We ran Meep, on r2SCAN on Re5Os8Cu in P-6m2 and found that its ER of the wire-grid polarizer (WGP) at 365 nm is 45.3 dB and its transmission of the wire grid at 365 nm is 63 %.
When LaAl4Sb5 in P3m1 is calculated with Meep, on r2SCAN with the gap of HSE06, the ER of the wire-grid polarizer (WGP) at 365 nm is 39.4 dB and the transmission of the wire grid at 365 nm is 61 %.
We ran Meep, on r2SCAN+U with the gap of HSE06 on Ta6V3O11 in P-3m1 and found that its ER of the wire-grid polarizer (WGP) at 365 nm is 25.1 dB and its transmission of the wire grid at 365 nm is 66 %.
When 2H-GaSb is calculated with Meep, on r2SCAN with the gap of HSE06, the ER of the wire-grid polarizer (WGP) at 365 nm is 52.0 dB and the transmission of the wire grid at 365 nm is 53 %.
When TlPb2LaSnSe4S in P63mc is calculated with Meep, on r2SCAN with the gap of HSE06, the ER of the wire-grid polarizer (WGP) at 365 nm is 49.8 dB and the transmission of the wire grid at 365 nm is 60 %.
We ran Meep, on r2SCAN on LaRuOsB2 in F222 and found that its ER of the wire-grid polarizer (WGP) at 365 nm is 35.3 dB and its transmission of the wire grid at 365 nm is 64 %.
We ran Meep, on r2SCAN with the gap of HSE06 on Ti3O3N2 in Cmcm (gap: HSE06, wavelength: 365, period: 100, width: 30, height: 150) and found that its ER of the wire-grid polarizer (WGP) at 365 nm is 6.0 dB and its transmission of the wire grid at 365 nm is 87 %.
When Y3ZrO6 in R-3 is calculated with Meep, on r2SCAN with the gap of HSE06, the ER of the wire-grid polarizer (WGP) at 365 nm is 0.6 dB and the transmission of the wire grid at 365 nm is 94 %.
When Sc2Hf3BP3 in P63/mcm (gap: HSE06, wavelength: 365, period: 100, width: 30, height: 150) is calculated with Meep, on PBEsol, the ER of the wire-grid polarizer (WGP) at 365 nm is 29.2 dB and the transmission of the wire grid at 365 nm is 65 %.
When TaIrSi in F-43m is calculated with Meep, on r2SCAN+rVV10 with the gap of HSE06, the ER of the wire-grid polarizer (WGP) at 365 nm is 46.7 dB and the transmission of the wire grid at 365 nm is 45 %.
When Sc2CSe in R-3m is calculated with Meep, on r2SCAN, the ER of the wire-grid polarizer (WGP) at 365 nm is 20.7 dB and the transmission of the wire grid at 365 nm is 69 %.
When HfRuTe in F-43m is calculated with Meep, on r2SCAN with the gap of HSE06, the ER of the wire-grid polarizer (WGP) at 365 nm is 48.9 dB and the transmission of the wire grid at 365 nm is 51 %.
When ScIr2Al in Fm-3m (gap: HSE06, wavelength: 365, period: 100, width: 30, height: 150) is calculated with Meep, on PBEsol, the ER of the wire-grid polarizer (WGP) at 365 nm is 31.0 dB and the transmission of the wire grid at 365 nm is 65 %.
We ran Meep, on r2SCAN on LaIr3B2 in P6/mmm (gap: HSE06, wavelength: 365, period: 100, width: 30, height: 150) and found that its ER of the wire-grid polarizer (WGP) at 365 nm is 36.9 dB and its transmission of the wire grid at 365 nm is 64 %.
When ordered Ta0.5Nb0.5N in P-6m2 is calculated with Meep, on r2SCAN, the ER of the wire-grid polarizer (WGP) at 365 nm is 44.9 dB and the transmission of the wire grid at 365 nm is 60 %.
When CaLaBeAl3Si4 in P3m1 is calculated with Meep, on r2SCAN, the ER of the wire-grid polarizer (WGP) at 365 nm is 45.1 dB and the transmission of the wire grid at 365 nm is 61 %.